First-principles data

crystal	space group	theory	result
La4RuIr	Cmmm	r²SCAN	400–700 nm absorption cross section per volume of a sphere in water in the small-particle limit 17 μm²/μm³; 700–1350 nm absorption cross section per volume of a sphere in water in the small-particle limit 4.0 μm²/μm³
Ca2InAlS5	Cmc21	r²SCAN	E_form -1.63 eV/atom
Mg2RuIrP2	Ibam	r²SCAN	shortest Ru–P distance 2.37 Å; shortest Ir–P distance 2.45 Å; shortest Mg–P distance 2.60 Å
La2IrPdAu	P4/nmm	r²SCAN	400–700 nm absorption cross section per volume of a sphere in water in the small-particle limit 13 μm²/μm³; 700–1350 nm absorption cross section per volume of a sphere in water in the small-particle limit 4.7 μm²/μm³
FrMn4O8	C2/m	r2SCAN+U	total spin mag. moment incl. SO coupling 1.00 μB per formula unit
SrMgAu2Ge	Imm2	r²SCAN	volume 22.2 A^3/atom
K2PbZrS4	P2/m	r2SCAN+rVV10	density-of-states mass of conduction electrons 1.4 m_e; effective density of states in the conduction band at 300 K 4.2e+19 per cm³; spacing of the two lowest CBs 1.22 eV; m_h* 0.44 m_e; DOS effective mass m*_DOS (holes) 0.58 m_e; 300 K effective density of valence-band states N_V 1.1e+19 per cm³
Na(NH3)2Br	C2/c	r2SCAN+rVV10 shifted to the HSE06 gap	static refractive index n(0) 1.56; optical permittivity ε_opt 2.42; refractive index n (λ = 589 nm) 1.58; Δn (long-wavelength limit) 0.029; birefringence at 589 nm 0.033; Abbe number 40
RbBaRhH6	F-43m	r²SCAN	m_e* 0.84 m_e
BaSr2SnN	P4/mmm	r2SCAN+rVV10	DOS(E_F) (with SOC) 0.73 per eV per atom
Ba4AsI5	C2/m	r2SCAN+rVV10	E_hull 53 meV per atom; cohesive energy 3.83 eV/atom; crystal density 4.40 g/cm^3; spin-orbit-corrected formation energy per atom -1.894 eV/atom
Ga3Ge	P63/mmc	r²SCAN	width of the photon-energy range with hyperbolic dispersion 0.00 eV; mean imaginary dielectric constant ε₂ due to interband transitions at wavelengths of 800 to 2500 nm 98
K3Pa3PuSe8	R-3m	r2SCAN+rVV10	partial DOS of Pa 6d states at E_F per eV and Pa atom 0.56; partial DOS of Pa 5f states at E_F per eV and Pa atom 1.31; partial DOS of Pu 6d states at E_F per eV and Pu atom 0.27; partial DOS of Pu 5f states at E_F per eV and Pu atom 1.19; partial DOS of Se 4p states at E_F per eV and Se atom 0.056
YCo2GeSi	I4mm	r²SCAN	g(E_F) 0.44 per eV per atom
Ni4PtSn	P6/mmm	r²SCAN	400–700 nm absorption cross section per volume of a sphere in water in the small-particle limit 19 μm²/μm³; 700–1350 nm absorption cross section per volume of a sphere in water in the small-particle limit 4.8 μm²/μm³
BaNiCuSb2	I-4m2	r²SCAN	partial DOS of Ba 5d states at E_F per eV and Ba atom 0.31; partial DOS of Ni 3d states at E_F per eV and Ni atom 0.58; partial DOS of Cu 3d states at E_F per eV and Cu atom 0.11; partial DOS of Sb 5s states at E_F per eV and Sb atom 0.022; partial DOS of Sb 5p states at E_F per eV and Sb atom 0.35